First-principles data

[r²SCAN] rubidium potassium tin oxide (RbKSnO3) [#15]: atomic volume = 19 Å³ per atom
[GGA-PBE] Hf-Re compound HfRe [#221]: atomic volume = 18 Å³ per atom
[GGA-PBE] Pt2RhGa [P4/nmm]: atomic volume = 15 Å³ per atom
[GGA-PBE] rubidium lanthanum ruthenium arsenide (RbLaRu4As4) [#123]: atomic volume = 21 Å³ per atom
[r²SCAN] lithium cadmium chloride (Li2CdCl4) [#121], no spin: atomic volume = 25 Å³ per atom
[r²SCAN] samarium rhodium germanide (SmRh2Ge2) [#139]: atomic volume = 18 Å³ per atom
[r2SCAN+rVV10] potassium magnesium telluride (K2MgTe2) [#72]: atomic volume = 37 Å³ per atom
[r²SCAN] RbSbF6 [R-3]: atomic volume = 16 Å³ per atom
[r²SCAN] HgPt7O16 [C2/m]: atomic volume = 11 Å³ per atom
[r²SCAN] silver mercury tin oxide (Ag3Hg3Sn4O12) [#189]: atomic volume = 16 Å³ per atom
[r²SCAN] copper aluminum telluride (CuAlTe2) [#115]: atomic volume = 27 Å³ per atom
[r²SCAN] Hf-Pd-Ag compound Hf2PdAg2 [#139]: atomic volume = 18 Å³ per atom